Crystal, Space group, Case, Functional, Remark, Result
Pt₂CuGa, I4/mmm, "neutral Cu vacancy, cell size N_atoms = 32", r²SCAN, -, average displacement of first-nearest-neighbor atoms away from the defect site -0.029 Å; maximum host-atom displacement Δr_max 0.062 Å
rutile-type RuO₂, -, "substitutional Ge on the Ru site, on 1 of 8 sublattice sites", r²SCAN+D3(BJ)-ATM, -, DOS within ~0.4 eV of EF 0.576 states/eV per atom
RuAl₂, Fddd, "substitutional Nb on the Ru site, on 1 of 8 sublattice sites", PBEsol, "doubtful: the moment doesn't fit the electron count, so bands are partly filled on this k-mesh", total magnetic moment per cell 1.631 μ_B; largest atomic spin magnetic moment 0.537 μ_B
PdNi₃GeSi, P3m1, -, AM05, -, theoretical bandgap energy 0.00 eV
UWB₄, Cmmm, "substitutional Hf on the U site, on 1 of 4 sublattice sites", HSE06, doubtful: it includes the strain energy of another functional's geometry, substitutional energy 0.70 eV
PtSbSe, P3m1, "(11-20) surface, 7.8 Å film", r²SCAN, -, electron work function 4.72 eV
LaCu₄AsP₂, P4/nmm, "neutral La vacancy, 32 atoms per supercell, pure elements as reference", HSE06, doubtful: it includes the strain energy of another functional's geometry, defect formation enthalpy ΔHf 4.17 eV
palmierite-type Ba₃P₂O₈, -, "substitutional Si on the P site, on 1 of 8 sublattice sites", PBEsol, -, theoretical largest gap near EF 5.300 eV; theoretical HOMO-LUMO energy gap ΔEHL 0.000 eV